Simulation summary

Sr2(CN2)Cl2 (C2/m)
functional: diffusion Monte Carlo on cohesion (with LDA's fixed nodes, against r2SCAN)
DMC correction to the cohesive energy: -0.02 eV per atom

Mg6SeS5 (C2/m)
functional: diffusion Monte Carlo on cohesion (with LDA's fixed nodes, against r2SCAN)
DMC correction to the cohesive energy: -0.03 eV per atom

Cs2MgH4 (I4/mmm)
functional: diffusion Monte Carlo on cohesion (with LDA's fixed nodes, against r2SCAN)
DMC correction to the cohesive energy: 0.03 eV per atom

Sc2(SeO3)3 (P63/m)
functional: diffusion Monte Carlo on cohesion (with LDA's fixed nodes, against r2SCAN)
DMC correction to the cohesive energy: -0.06 eV per atom

S (R-3)
functional: diffusion Monte Carlo on cohesion (with LDA's fixed nodes, against r2SCAN+rVV10)
DMC correction to the cohesive energy: -0.22 eV per atom

BaSb2O6 (P-31m)
functional: diffusion Monte Carlo on cohesion (with LDA's fixed nodes, against r2SCAN)
DMC correction to the cohesive energy: 0.03 eV per atom

Ca2Mg5Si8O22F2 (C2/m)
functional: diffusion Monte Carlo on cohesion (with LDA's fixed nodes, against r2SCAN)
DMC correction to the cohesive energy: 0.02 eV per atom

NaSi (C2/c)
functional: diffusion Monte Carlo on cohesion (with LDA's fixed nodes, against r2SCAN+rVV10)
DMC correction to the cohesive energy: -0.13 eV per atom

K2S2O7 (C2/c)
functional: diffusion Monte Carlo on cohesion (with LDA's fixed nodes, against r2SCAN)
DMC correction to the cohesive energy: -0.09 eV per atom

wadeite (K2ZrSi3O9)
functional: diffusion Monte Carlo on cohesion (with LDA's fixed nodes, against r2SCAN+rVV10)
DMC correction to the cohesive energy: -0.05 eV per atom

BaS2 (C2/c)
functional: diffusion Monte Carlo on cohesion (with LDA's fixed nodes, against r2SCAN)
DMC correction to the cohesive energy: -0.02 eV per atom

Sr2TeF2 (I4/mmm)
functional: diffusion Monte Carlo on cohesion (with LDA's fixed nodes, against r2SCAN+rVV10)
DMC correction to the cohesive energy: -0.12 eV per atom

Sc6TeO12 (R-3)
functional: diffusion Monte Carlo on cohesion (with LDA's fixed nodes, against r2SCAN)
DMC correction to the cohesive energy: -0.16 eV per atom

RbKS (Pnma)
functional: diffusion Monte Carlo on cohesion (with LDA's fixed nodes, against r2SCAN)
DMC correction to the cohesive energy: 0.07 eV per atom

P3N3Br3F3 (Cmc21)
functional: diffusion Monte Carlo on cohesion (with LDA's fixed nodes, against r2SCAN+rVV10)
DMC correction to the cohesive energy: -0.11 eV per atom

Ca3SbP (Pm-3m)
functional: diffusion Monte Carlo on cohesion (with LDA's fixed nodes, against r2SCAN+rVV10)
DMC correction to the cohesive energy: -0.35 eV per atom

Sr3Al2P4 (C2/c)
functional: diffusion Monte Carlo on cohesion (with LDA's fixed nodes, against r2SCAN)
DMC correction to the cohesive energy: -0.10 eV per atom

Ca3N2 (C2/m)
functional: diffusion Monte Carlo on cohesion (with LDA's fixed nodes, against r2SCAN)
DMC correction to the cohesive energy: -0.22 eV per atom

Na2SiTeO6 (R3)
functional: diffusion Monte Carlo on cohesion (with LDA's fixed nodes, against r2SCAN)
DMC correction to the cohesive energy: -0.13 eV per atom

Rb2K5O2Br3 (I4/mmm)
functional: diffusion Monte Carlo on cohesion (with LDA's fixed nodes, against r2SCAN)
DMC correction to the cohesive energy: 0.04 eV per atom

CaBeSi2Sb4 (I-4)
functional: diffusion Monte Carlo on cohesion (with LDA's fixed nodes, against r2SCAN)
DMC correction to the cohesive energy: -0.06 eV per atom

high-temperature clinoenstatite (MgSiO3) (C2/c)
functional: diffusion Monte Carlo on cohesion (with LDA's fixed nodes, against r2SCAN)
DMC correction to the cohesive energy: 0.01 eV per atom

MgZn3O4 (Cm)
functional: diffusion Monte Carlo on cohesion (with LDA's fixed nodes, against r2SCAN)
DMC correction to the cohesive energy: 0.08 eV per atom

BaSeF (Cmce)
functional: diffusion Monte Carlo on cohesion (with LDA's fixed nodes, against r2SCAN+rVV10)
DMC correction to the cohesive energy: -0.20 eV per atom

CaSi2O5 (P-1)
functional: diffusion Monte Carlo on cohesion (with LDA's fixed nodes, against r2SCAN)
DMC correction to the cohesive energy: 0.05 eV per atom

SiO2 (C2/m)
functional: diffusion Monte Carlo on cohesion (with LDA's fixed nodes, against r2SCAN)
DMC correction to the cohesive energy: 0.01 eV per atom

Be4Te3Se (P-4m2)
functional: diffusion Monte Carlo on cohesion (with LDA's fixed nodes, against r2SCAN)
DMC correction to the cohesive energy: -0.09 eV per atom

Al5Sb3Te3 (Pmm2)
functional: diffusion Monte Carlo on cohesion (with LDA's fixed nodes, against r2SCAN)
DMC correction to the cohesive energy: 0.07 eV per atom

cubic K2TeBr6 (Fm-3m)
functional: diffusion Monte Carlo on cohesion (with LDA's fixed nodes, against r2SCAN+rVV10)
DMC correction to the cohesive energy: -0.11 eV per atom

LiCl·H2O (Cmcm)
functional: diffusion Monte Carlo on cohesion (with LDA's fixed nodes, against r2SCAN+rVV10)
DMC correction to the cohesive energy: 0.01 eV per atom

magnesite (MgCO3)
functional: diffusion Monte Carlo on cohesion (with LDA's fixed nodes, against r2SCAN)
DMC correction to the cohesive energy: -0.05 eV per atom

LiSrB3S6 (Cc)
functional: diffusion Monte Carlo on cohesion (with LDA's fixed nodes, against r2SCAN+rVV10)
DMC correction to the cohesive energy: -0.11 eV per atom